Calculated properties

Within DFT (PBEsol), the neutral Al_Co defect in AlCo2Ge (space group No. 225) (32-atom supercell, elemental reference states) is found to have a formation energy of 2.07 eV.